Calculated properties

1. S added to a Ga dangling bond backed by two As and one O, near the interface between Al2O3 and the cation-terminated (001) face of In0.5Ga0.5As, interface 1 (cation-terminated upper (001) face of In0.5Ga0.5As under Al2O3), 0.4 Å into In0.5Ga0.5As: TASK (remark: one site in one model; shallow levels aren't counted; a lower structure may be missing; the passivant also bonds to other atoms) most stable defect charge state with the Fermi energy at the valence-band maximum of In0.5Ga0.5As 1 e, thermodynamically stable charge state at EF = E_CBM in In0.5Ga0.5As -1 e
2. equilibrium [Mo(H2O)6]³⁺ + C6H5O7³⁻ ⇌ [Mo(C6H5O7)(H2O)3] + 3 H2O in aqueous solution, ligand, in any protonation state: citrate: ωB97M-V/C-PCM//B3LYP-D4 with no outer waters (remark: the same calculation in ωB97M-V/SMD missed its lab check) log10 of the association constant at 25 °C 54.7
3. wurtzite GaN (P63mc), Cd on Ga's site next to a vacancy of Ga, net spin 2 μB at charge -2 and 1 μB at charge -3: r2SCAN + one-dimensional multiphonon theory with HSE06 coupling (remark: the pair isn't bound at some charges; from an extrapolated curve; such values missed their lab check badly, and real capture can be far faster) direct multiphonon electron capture cross-section at 300 K, charge state -2 3.5e-21 cm²
4. zinc-blende GaSb (F-43m), Sr on Ga's site: r2SCAN+rVV10 with HSE06 band edges (remark: this method missed its lab check) highest stable defect charge state 1 e, lowest charge state that is stable -1 e
5. adsorbed SiH3N(CH3)2 on the Si-terminated (10-12) surface of NbSi2 at a preadsorbed Si coverage of 13.7 atoms nm⁻², slab area 1.53 × 10⁻¹⁴ cm² per cell: rev-vdW-DF2 (remark: this method missed its lab check on clean surfaces; the surface itself rearranges; an adsorbed state may be short-lived; it may split as it lands; the layer has a lower arrangement that the search missed; it binds differently on the clean surface) shift in adsorption energy vs. the clean surface (positive if weaker) 0.75 eV
6. single chromium adatom at a close-packed step of Al(100): transition-state theory on RPBE with r2SCAN+rVV10's prefactor (remark: the same calculation in r2SCAN+rVV10 missed its lab check on barriers) single-path rate of terrace migration by hopping at 25 °C 150 s⁻¹, single-path rate of terrace migration by hopping at 100 °C 19000 s⁻¹, single-path rate of terrace migration by hopping at 250 °C 4.7e+06 s⁻¹, single-path rate of terrace migration by hopping at 400 °C 1e+08 s⁻¹
7. isolated Hf(ads) at step B (triangular microfacet) of Ru(0001): transition-state theory on r2SCAN+rVV10 with PBEsol's prefactor (remark: this method missed its lab check on barriers; the program warned about an electronic state; the slab's magnetism may be an artefact; the prefactor is assumed, and may be tenfold off) exchange rate per path for step descent at 25 °C 53 s⁻¹, exchange rate per path for step descent at 100 °C 7000 s⁻¹, exchange rate per path for step descent at 250 °C 1.8e+06 s⁻¹, exchange rate per path for step descent at 400 °C 3.9e+07 s⁻¹
8. *BH2N(C(CH3)(NCH3))(CH3) → *Me-amd + *BH2 over Co(0001), Me-amd: N,N'-dimethylacetamidinate: harmonic transition-state theory on rev-vdW-DF2 (remark: this method missed its lab check on barriers) log10 of the backward rate constant in site⁻¹ s⁻¹ at 300 °C and unit coverages 10.8, log10 of the reactive uptake coefficient per gas-surface collision at T = 300 °C 0.0
9. α-Al2O3(0001) hydroxylated to 15.3 bridging OH/nm², reaction O-H* + Ge2H6 → O-GeH3* + GeH4 (first ligand exchange; GeH3 = germyl), simulation box cross-sectional area: 1.37 nm2: HSE06-D3(BJ)//r2SCAN+rVV10 (remark: not checked against measurements) E_ads before reaction (negative = bound) -0.52 eV, final-state energy with the by-product desorbed, referenced to the isolated reactants 0.16 eV, net energy change from isolated reactants to isolated products at the most favorable site examined -0.07 eV, energy of the adsorbed products relative to the separated reactants, prior to desorption -0.23 eV, desorption energy E_des of the gaseous product 0.39 eV
10. the reaction HCHO* → HCO* + H* on Mo(110) precovered with 12.5 CO per nm², 1.12 nm² cell: optB88-vdW//rev-vdW-DF2 (remark: the same calculation in rev-vdW-DF2 missed its lab check on clean surfaces' barriers; the barrier may be too high, as the path starts above the reactants' lowest state) activation energy (Ea) relative to the adsorbed reactant state 0.67 eV, Ea of the reverse step, with the products adsorbed apart as the reference 0.77 eV, transition-state energy relative to that on the clean surface, both referenced to the gas phase 1.76 eV
11. α-cristobalite SiO2(101) with a single-silanol density of 4.9 nm⁻², band of the Si-O stretch of OH bonded to Hf and Si (one mode per cell) at the reacting site after the step O-HfCl3* + H2Se → O-HfCl2(SeH)* + HCl (earlier: HfCl4 binds at O-H and loses Cl as HCl), computational cell 1.6 nm² in area: DFT (PBEsol) (remark: not checked against measurements; the product may have lower forms) integrated IR absorption intensity per cell, polarised along the surface normal 48 km/mol
12. bare (10-10) surface of wurtzite ZnO, reaction SiH(NMe2)3 → SiH(NMe2)2* + NMe2* (dissociative adsorption), slab model with a 1.34 nm² lateral cell: transition-state theory on rev-vdW-DF2//r2SCAN+rVV10 (remark: r2SCAN+rVV10 missed its lab check on barriers; a lower path may exist; crowded by its periodic images; the saddle may be that of another motion) log10(k/s⁻¹) from the adsorbed state at 100 °C 8.8, log10(k/s⁻¹) from the adsorbed state at 200 °C 9.7, log10(k/s⁻¹) from the adsorbed state at 300 °C 10.2, log10(k/s⁻¹) from the adsorbed state at 400 °C 10.7